Calculated properties

strontium ruthenium osmium oxide SrRuOsO₆ (P312) / r²SCAN / rms vibrational amplitude of oxygen in the c direction at 298 K: 0.098 angstrom / rms displacement of O perpendicular to c at 298 K: 0.087 angstrom
cobalt vanadium oxide CoV₅O₁₂ (P1) / r²SCAN+U / square root of the a-axis mean-square displacement of Co at 298 K: 0.094 angstrom / root-mean-square displacement of cobalt atoms along b at 298 K: 0.083 angstrom / rms vibrational amplitude of cobalt in the c direction at 298 K: 0.082 angstrom / square root of the a-axis mean-square displacement of V at 298 K: 0.080 angstrom / root-mean-square displacement of vanadium atoms along b at 298 K: 0.087 angstrom / rms vibrational amplitude of vanadium in the c direction at 298 K: 0.087 angstrom
Rb₂TiTeO₆ (R3) / r²SCAN / rms vibrational amplitude of oxygen in the c direction at 298 K: 0.100 angstrom / rms displacement of O perpendicular to c at 298 K: 0.097 angstrom
Ag₂CdSiTeS₃ (Cm) / r²SCAN / square root of the a-axis mean-square displacement of Si at 298 K: 0.103 angstrom / root-mean-square displacement of silicon atoms along b at 298 K: 0.102 angstrom / rms vibrational amplitude of silicon in the c direction at 298 K: 0.105 angstrom / square root of the a-axis mean-square displacement of Te at 298 K: 0.116 angstrom / root-mean-square displacement of tellurium atoms along b at 298 K: 0.153 angstrom / rms vibrational amplitude of tellurium in the c direction at 298 K: 0.131 angstrom